Calculated properties

Calculations on the potassium silver aluminum fluoride KAgAlF₅ (Pmmm, orthorhombic) with DFT (PBEsol) yield an electron effective mass m* of 0.64 m_0.
Calculations on a sheet of ZnGa2S4 (R-3m) (2 layers) with revPBE+D3(BJ) yield an electron effective mass m* of 0.19 m_0.
With vdW-DF, we obtain for a 2D slab of tin platinum sulfide SnPtS₄ (C2/m, monoclinic) (layer count 2) an electron effective mass m* of 0.59 m_0.
Calculations on the yttrium aluminum scandium nitride Y₂AlSc₄N₇ (C2/m, monoclinic) with DFT (PBE) (remark: doubtful: the gap is so narrow that the bands may be inverted) yield an electron effective mass m* of 0.24 m_0.
With DFT (PBE), we obtain for ZrSnSiGeO8 (Pmmm) an electron effective mass m* of 0.33 m_0.
With r²SCAN+D3(BJ), we obtain for ordered BiSI₀.₅Cl₀.₅ (Pmn2₁, orthorhombic) an electron effective mass m* of 0.43 m_0.
Calculations on MgZn3Se4 (P-43m) with mBJ yield an electron effective mass m* of 0.21 m_0.
With DFT-LDA, we obtain for a sheet of Bi2Te3 (R-3m) (1 layer) an electron effective mass m* of 0.09 m_0.
With DFT (PBEsol), we obtain for VNbBiTaLi₄O₁₂ (R3, rhombohedral) an electron effective mass m* of 1.72 m_0.
With DFT (PBE), we obtain for the barium hafnium oxide Ba₃HfO₅ (I4/mcm, tetragonal) an electron effective mass m* of 0.40 m_0.
With DFT (PBEsol), we obtain for Y3LuNi4Sb4 (P-43m) (remark: doubtful: the gap is so narrow that the bands may be inverted) an electron effective mass m* of 0.74 m_0.
Calculations on Ge₂NBr (Pmn2₁, orthorhombic) with optB88-vdW yield an electron effective mass m* of 0.45 m_0.